We ran DFT (r2SCAN) on the interface between TaRh$_3$ and Si(111) and found that its interface energy E$_{int}$ is -1.37 J m-2.

We ran r2SCAN+rVV10 with HSE06 band edges on P$\bar{3}$m1 HfS$_2$(0001) with a Pnma SrV$_2$O$_6$(100) overlayer and found that its valence band offset of the film with respect to the substrate is -3.38 eV and its conduction band offset of the film with respect to the substrate is -1.02 eV.

When the largely disordered LaRe–a-HfO$_2$ interface, with 7 O/nm² at the interface is calculated with DFT (r2SCAN) (remark: a learned potential made the glass; this method failed its lab check), the effective gate work function φ$_m$,eff is 3.375 eV.

When Im-3m Li(110) on P-6m2 MoC(11-20) is calculated with r2SCAN+rVV10, the work of separation is 2.42 J m-2, the minimum interfacial distance is 2.24 Å and the work function difference (film minus the substrate) is -1.03 eV.

When F$\bar{4}$3m YPtSb(110)/R$\bar{3}$m NaErS$_2$(10$\bar{1}$4) is calculated with r2SCAN+rVV10, the work of separation is 0.90 J m-2, the minimum interfacial distance is 2.55 Å and the interfacial dipole is 0.57 eV.

We ran r2SCAN+rVV10 on P4/nmm LaOBr(001)/Fm$\bar{3}$m Pt(100) (remark: an idealized interface; this method failed its lab check) and found that its frozen-ion inverse interfacial capacitance is -1.5 m²/F and its excess equivalent oxide thickness Δt$_{eq}$ at fixed ionic positions is -0.5 Å.

When Pmmm KAuO$_2$(011) with a Pbcm PbO(100) overlayer is calculated with r2SCAN+rVV10 with HSE06 band edges, the valence band offset of the film with respect to the substrate is 0.76 eV and the conduction band offset of the film with respect to the substrate is 0.76 eV.

We ran r2SCAN+rVV10 on P4/mmm NbRu(101)/P4$_1$2$_1$2 MgAs$_4$(103) (remark: this method failed a lab check: work of separation) and found that its work of separation is 2.58 J m-2.

When P6$_3$/mmc Ti$_3$SiC$_2$(0001)/I4$_1$22 CdAs$_2$(100) is calculated with r2SCAN+rVV10 (remark: this method failed a lab check: work of separation), the work of separation is 3.49 J m-2.

When P$\bar{6}$m2 WC(10$\bar{1}$0)/Ibam Ba$_2$ZnAs$_2$(110) is calculated with r2SCAN+rVV10, the minimum interfacial distance is 2.90 Å and the interfacial dipole is 3.02 eV.

When Pm-3m LuMg(111) on P-3m1 Ba5Ta4O15(0001) is calculated with r2SCAN+rVV10 (remark: this method failed a lab check: work of separation), the work of separation is 2.13 J m-2.

When the NiSi$_2$(111)–Al(111) interface is calculated with r2SCAN+rVV10 (remark: this method failed its lab check), the work of separation is 1.88 J m-2, the adhesion work (no more than twice the surface energy of the metal) is 1.88 J m-2 and the contact angle (CA) is 34 °.

We ran r2SCAN+rVV10 on P$\bar{4}$m2 AlGaAs$_2$(100) [zincblende (110)]/I4/mmm Ba$_2$PbO$_4$(001) and found that its work of separation is 0.72 J m-2, its minimum interfacial distance is 1.70 Å and its interfacial dipole is 2.04 eV.

When the interface between ErGa$_3$ and InP(100) is calculated with r2SCAN with HSE06 band edges (remark: this method failed its lab check; 4f levels left out), the φ$_{Bn}$ is -0.17 eV and the φ$_{Bp}$ is 1.50 eV.

We ran HSE06 + SOC on an Al$_{0.0625}$Ga$_{0.9375}$Sb/InAs$_{0.9375}$Sb$_{0.0625}$ heterostructure (substrate: GaSb(001)) and found that its conduction band offset of the second layer with respect to the first layer is -0.908 eV, its valence band offset of the first layer with respect to the second layer is 0.477 eV, its computed band gap E$_g$ of the first layer is 0.640 eV and its computed band gap E$_g$ of the second layer is 0.208 eV.

We ran r2SCAN+rVV10 on Fm$\bar{3}$m Pt(111)/Fm$\bar{3}$m ThN(111) and found that its work of separation is 5.58 J m-2, its minimum interfacial distance is 2.75 Å and its work function difference (film minus the substrate) is 2.17 eV.

When the interface between IrGe and β-Ga$_2$O$_3$($\bar{2}$01) is calculated with DFT (r2SCAN), the interface energy E$_{int}$ is 1.65 J m-2.

When largely disordered Lu on amorphous HfO2 with 7 O/nm² between them is calculated with DFT (r2SCAN) (remark: a learned potential made the glass; this method failed its lab check), the effective gate work function φ$_m$,eff is 3.371 eV.

We ran hybrid DFT (HSE06) on F$\bar{4}$3m AlAs(110) with a F$\bar{4}$3m BeTe(110) overlayer and found that its valence band offset of the film with respect to the substrate is 0.29 eV.

When Fm$\bar{3}$m SnF$_3$(111) with a R$\bar{3}$m Ba$_3$Nb$_2$O$_8$(0001) overlayer is calculated with r2SCAN+rVV10 with HSE06 band edges, the valence band offset of the film with respect to the substrate is -0.57 eV and the conduction band offset of the film with respect to the substrate is 1.65 eV.

When the crystalline NbTaN$_2$–a-Al$_2$O$_3$ interface, with 4.5 O/nm² at the interface is calculated with DFT (r2SCAN) (remark: a learned potential made the glass), the separated-electrode WF is 6.165 eV.

We ran r2SCAN+rVV10 on P6/mmm LaGa$_2$(10$\bar{1}$1)/F$\bar{4}$3m BN(110) and found that its minimum interfacial distance is 2.12 Å and its interfacial dipole is -0.77 eV.

We ran r2SCAN with HSE06 band edges on the interface between ErSb and O-terminated diamond(111) (remark: this method failed its lab check; 4f levels left out) and found that its φ$_{Bn}$ is 4.25 eV and its φ$_{Bp}$ is 1.04 eV.

When In0.4375Ga0.5625As0.125P0.875/GaAs on GaAs(001) is calculated with HSE06 + SOC, the conduction band offset of the second layer with respect to the first layer is -0.140 eV, the valence band offset of the first layer with respect to the second layer is -0.368 eV, the computed band gap E$_g$ of the first layer is 1.812 eV and the computed band gap E$_g$ of the second layer is 1.304 eV.